First-principles data

DFT-PBEsol run on monoclinic Sc₆Sb₅Te(010) surface (space group #12), 12.3-Å-thick slab finished: DOS within ~0.2 eV of EF = 0.454 states/eV per atom
MACE-MPA-0 (machine-learned potential) run on HfCu8In3 (space group P3m1), neutral In vacancy (next to 12 Cu and 4 In), 36-atom cell, from the pure elements finished: formation energy E_f = 0.62 eV
DFT-HSE06 run on K3Na3Nb8P5O35 (space group R32) finished: DOS within ~0.4 eV of EF = 0.117 states/eV per atom
DFT (LDA) run on Hf3TiSe8 (space group P-3m1) finished: DOS within ~0.4 eV of EF = 0.224 states/eV per atom
DFT-HSE06 run on monoclinic Rb₂K₂RhO₄ (space group #12), Cr_{Rh}, 1 out of 4 finished: calculated HOMO-LUMO gap = 1.195 eV, total spin magnetic moment of the cell = 9 μB, largest single-site spin moment (m_max) = 1.533 μB
DFT-HSE06 run on monoclinic Tl₂Cu₂HfS₄(010) surface (space group #12), 7.4-Å-thick slab finished: conduction band minimum below the vacuum level = 3.31 eV
DFT-HSE06 run on orthorhombic V₆WGe (space group #38), Ge_{V}× (site 1 of 4), 32-atom supercell, elemental reference states (remark: doubtful: it includes the strain energy of another functional's geometry) finished: formation energy E_f = -1.50 eV
DFT-HSE06 run on SrAuP, (100) slab, ~8 Å thick, indexed on the ordered crystal's axes, outermost Au replaced by Ag finished: WF = 3.09 eV